Computed values

[RPBE] Sn adatom on Pd(100) (remark: the same calculation in r2SCAN+rVV10 missed its lab check on metal adatoms; the slab's magnetism may be an artefact): adsorption energy from the free atom (negative if bound) = -4.646 eV
[r2SCAN] amorphous In-Ga-Zn oxide (In:Ga:Zn = 2:1:2), O atom (bonded to 2 In and 1 Zn at 1.90 to 2.04 Å), defect-free, quenched sample 6 (remark: such values missed their lab check; a learned potential made the glass): quadrupole coupling C_Q of ¹⁷O = 4.26 MHz, field-gradient asymmetry η = 0.39
[PBEsol on r2SCAN geometries] HfN (hafnium nitride) (space group No. 225), Ge substitutional on Hf (remark: not checked against measurements): solution energy (against bulk Ge and bulk Hf) = 5.19 eV
[HSE06 ΔSCF on r2SCAN+rVV10 geometries] monoclinic HfO2(001) after fluorination, with 7.6 F atoms/nm² in bridge sites, Cl atom (in Cl3Si; bonded to Si; one of 2 alike) of reacted SiCl4 (split into Cl3Si (on Hf and O) and Cl (on Hf)), coverage 0.95 per nm² (remark: its lab check passed, but had no case like this; one of several forms of this termination; the surface is metastable, as it has a lower form; other products may be lower): core-level Cl 2p3/2 binding energy (from the vacuum level of the adsorbate-free surface, calibrated to one measured line) = 205.66 eV
[HSE06 ΔSCF] SiO2 on the {0001} faces of 4H-SiC, Si atom (bonded to 1 N at 1.78 Å and 3 C at 1.91 to 1.94 Å; bonded to the added N; 1.3 Å into the 4H-SiC from the interface at the C face (000-1) of 4H-SiC) at a C dangling bond (backed by three Si) with N in place of the C (charge 0; 0.9 Å into the 4H-SiC from the interface at the C face (000-1) of 4H-SiC) in a stack (remark: atoms' shifts narrowly missed their lab check; one small model of the interface; the frozen core made Si's shifts 12% too large in test molecules): core-level Si 2p binding-energy shift (relative to the mean line inside the 4H-SiC without the defect) = 0.78 eV
[PBEsol on r2SCAN geometries] WSi2 (tungsten disilicide) (space group No. 139), Hf substitutional on Si (remark: not checked against measurements; may not be converged with the cell's size): solution energy (against bulk Hf and bulk Si) = 2.17 eV
[transition-state theory on HSE06-D3(BJ)//r2SCAN+rVV10] bare Si(100), with buckled dimers (p(2×2)), etch step CF3I(g) → CF3 (on 1 Si) + I (on 1 Si) (CF3I breaking its C-I bond), 1.18 nm² cell (remark: not checked against measurements): log10 of the rate of crossing the barrier in s⁻¹ (from the gas at 1 Torr, per free site, 600 °C) = 3.8, log10 of the rate constant of crossing the barrier in s⁻¹ (from the adsorbed state, 25 °C) = 6.9, log10 of the rate constant of crossing the barrier in s⁻¹ (from the adsorbed state, 250 °C) = 9.6, log10 of the rate constant of crossing the barrier in s⁻¹ (from the adsorbed state, 600 °C) = 11.0
[HSE06 ΔSCF on r2SCAN+rVV10 geometries] p(2×2) asymmetric-dimer phase of clean Si0.5Ge0.5(100), C atom (bonded to 2 H and C, and to Ge of the surface) of intact adsorbed C2H4, coverage 0.82 per nm² (remark: not checked against measurements; one random arrangement of the alloy): core-level C 1s binding-energy shift (relative to C bonded to 2 H and C in gaseous C2H4) = -2.07 eV
[HSE06] wurtzite aluminum nitride (space group No. 186), Hf-Sc pair (Hf_Al–Sc_Al), charge -1, spin 1, about Cs symmetry, nucleus: Al with 4 N at 1.88 to 1.90 Å, 5.39 Å from the atom with the most spin, mean of 2 alike (remark: the isotropic part lacks core polarization): principal ²⁷Al hyperfine value (smallest in size) = 4.39 MHz, principal ²⁷Al hyperfine value (middle in size) = 4.41 MHz, principal ²⁷Al hyperfine value (largest in size) = 5.35 MHz
[HSE06 on r2SCAN geometries] amorphous indium gallium zinc oxide with an atomic ratio of In:Ga:Zn = 3:1:1, In atom (bonded to 6 O; to 5 O without the defect; 3.44 Å from the defect) at interstitial H (charge -1; as a hydroxyl; nearest metals In at 2.6 Å, Zn at 2.8 Å, In at 2.8 Å, In at 2.9 Å and In at 3.0 Å) (remark: such values missed their lab check, which had only other elements; a learned potential made the glass; it may ionize in a larger cell; metals trap two of the electrons, and in HSE06 such forms are almost never as stable as charge +1; includes a lasting rearrangement of the glass): quadrupole coupling C_Q of ¹¹⁵In = -199 MHz
[HSE06 ΔSCF on r2SCAN geometries] amorphous oxide of Ga and Zn in the atomic ratio 1:5, Zn atom (with a share of the trapped electrons; neighbours O at 1.99, 1.99 and 2.00 Å; nearest metal Ga at 2.38 Å; 2.64 Å from the defect) at an O vacancy holding one H (charge -1; as H on metal; the missing O was bonded to 1 Ga and 3 Zn; nearest metals Ga at 1.7 Å, Zn at 1.8 Å, Zn at 2.3 Å, Zn at 2.6 Å and Zn at 3.1 Å) (remark: not checked against measurements; a learned potential made the glass; it may ionize in a larger cell; metals trap two of the electrons, and in HSE06 such forms are almost never as stable as charge +1; without the cell's charged background, about 0.2 eV higher per unit of positive charge): core-level Zn 2p binding-energy shift (relative to its element's mean in the defect-free film) = -0.60 eV
[DD-r2SCAN] cubic scandium oxide (space group No. 206), N-H pair (N_O–H_i), in its lowest form at each charge (remark: the pair may not be bound; the supercell may bias an open shell's anisotropy; not checked against measurements): slope of the formation energy with tensile biaxial strain in the (001) plane (charge +3, Fermi level at the valence band top, minimum over orientations) = -212 meV/%, slope of the formation energy with tensile biaxial strain in the (001) plane (charge +3, Fermi level at the valence band top, maximum over orientations) = -19 meV/%, slope of the formation energy with tensile strain under uniaxial stress along [110] (charge +3, Fermi level at the valence band top, minimum over orientations) = -103 meV/%, slope of the formation energy with tensile strain under uniaxial stress along [110] (charge +3, Fermi level at the valence band top, maximum over orientations) = 22 meV/%